r²SCAN+U predicts that TaNiMg2O6 (space group R3) has a density of 6.19 g/cm³ and an energy above competing phases of 62 meV/atom.
r2SCAN predicts that Fe3Sr2O6Cl (space group P2_1) has a density of 3.49 g/cm³, an energy above competing phases of 38 meV/atom and a cohesive energy of 5.21 eV/atom.
PBE predicts that ThAl2CaO6 (space group Pmn2_1) has a density of 6.51 g/cm³, an energy above competing phases of 59 meV/atom and a cohesive energy of 6.61 eV/atom.
r2SCAN gives Tl4NdTe5 (space group R-3m) a density of 7.62 g/cm³, an energy above competing phases of 56 meV/atom and a states at Fermi level of 0.37 per eV per atom.
r2SCAN gives VNbC2 (space group I4_1/amd) a density of 6.80 g/cm³, an energy above competing phases of 102 meV/atom, a cohesive energy of 7.10 eV/atom and a states at Fermi level of 0.40 per eV per atom.
r2SCAN predicts that Fe3Y2Ca2O9 (space group P1) has a density of 4.90 g/cm³, an energy above competing phases of 106 meV/atom and a cohesive energy of 5.90 eV/atom.
r2SCAN gives brownmillerite-type Cr2Ca2O5 a density of 4.00 g/cm³ and a cohesive energy of 5.51 eV/atom.
r²SCAN+rVV10 gives Be2CO3Br2 (space group P321) a density of 2.86 g/cm³ and a cohesive energy of 5.01 eV/atom.
PBE gives Al2MgS4 (space group I-4) a density of 2.17 g/cm³, an energy above competing phases of 6 meV/atom and a cohesive energy of 4.14 eV/atom.
r2SCAN gives IrMgLi4O6 (space group C2) a density of 5.27 g/cm³ and a cohesive energy of 4.59 eV/atom.
r²SCAN+rVV10 predicts that AuCuNa2Br6 (space group Cm) has a density of 4.44 g/cm³, an energy above competing phases of 97 meV/atom and a cohesive energy of 2.70 eV/atom.
r2SCAN predicts that In2NaSb (space group P2_12_12_1) has a density of 5.15 g/cm³, an energy above competing phases of 3 meV/atom and a cohesive energy of 2.41 eV/atom.
PBE gives Co2Fe3Si3 (space group P6_3/mcm) a density of 6.82 g/cm³, an energy above competing phases of 43 meV/atom, a cohesive energy of 5.22 eV/atom and a states at Fermi level of 0.70 per eV per atom.
r2SCAN predicts that Sr2Fe5O10 (space group P1) has a density of 5.25 g/cm³, an energy above competing phases of 61 meV/atom, a cohesive energy of 5.25 eV/atom and a states at Fermi level of 0.04 per eV per atom.
r2SCAN predicts that GaMgSc2Si (space group Pmc2_1) has a density of 3.66 g/cm³, an energy above competing phases of -3 meV/atom, a cohesive energy of 4.10 eV/atom and a states at Fermi level of 0.50 per eV per atom.
r²SCAN+rVV10 gives CrScN2 (space group Fmmm) a density of 5.21 g/cm³, an energy above competing phases of 20 meV/atom and a cohesive energy of 5.98 eV/atom.
r2SCAN predicts that NaBa2O(BO3) (space group C2/c) has a density of 4.86 g/cm³, an energy above competing phases of 59 meV/atom and a cohesive energy of 5.52 eV/atom.
r2SCAN predicts that MnCuF5 (space group P-1) has a density of 4.06 g/cm³, an energy above competing phases of 28 meV/atom and a cohesive energy of 4.03 eV/atom.
PBE predicts that IrBa2H5 (space group P4/nmm) has a density of 5.92 g/cm³, an energy above competing phases of -43 meV/atom and a cohesive energy of 3.36 eV/atom.
r2SCAN predicts that RuCrSr2O6 (space group P4/mbm) has a density of 6.03 g/cm³, an energy above competing phases of 31 meV/atom, a cohesive energy of 5.44 eV/atom and a states at Fermi level of 0.15 per eV per atom.
PBE+D3 predicts that CH4O2Se (space group P-1) has a density of 2.46 g/cm³.
r²SCAN+U gives WCrMnO6 (space group Pc) a density of 6.75 g/cm³ and an energy above competing phases of 23 meV/atom.
r²SCAN+D4 predicts that GeSbTe (space group P3m1) has a density of 6.12 g/cm³ and an energy above competing phases of 47 meV/atom.
r2SCAN gives Cr2S (space group Fm-3m) a density of 4.75 g/cm³, an energy above competing phases of 365 meV/atom, a cohesive energy of 3.54 eV/atom and a states at Fermi level of 0.11 per eV per atom.
PBE+U gives inverse spinel FeMn2O4 (space group Imma) a density of 4.68 g/cm³.
r2SCAN predicts that AlRe2Gd2 (space group Immm) has a density of 11.03 g/cm³, an energy above competing phases of 175 meV/atom, a cohesive energy of 5.43 eV/atom and a states at Fermi level of 0.52 per eV per atom.
r²SCAN+U gives CeK3F7 (space group Pmn2_1) a density of 3.34 g/cm³ and an energy above competing phases of -1 meV/atom.
r2SCAN gives Bi3AlLu2 (space group P6_3/mcm) a density of 8.64 g/cm³, a cohesive energy of 3.63 eV/atom and a states at Fermi level of 0.151 per eV per atom.
PBEsol gives TlPdSm (space group P-62m) a density of 11.48 g/cm³ and a states at Fermi level of 0.83 per eV per atom.
PBE gives AlCrTi (space group Imma) a density of 4.77 g/cm³, an energy above competing phases of 114 meV/atom, a cohesive energy of 4.43 eV/atom and a states at Fermi level of 1.15 per eV per atom.
optB86b-vdW gives RuTe2 (space group Pa-3) a density of 8.88 g/cm³ and a states at Fermi level of 0.026 per eV per atom. Measurements on it find a density of 9.066 g/cm³ (pyrite).
r2SCAN gives SrLa2O5 (space group P6_3/mmc) a density of 5.67 g/cm³, an energy above competing phases of 111 meV/atom and a cohesive energy of 5.97 eV/atom.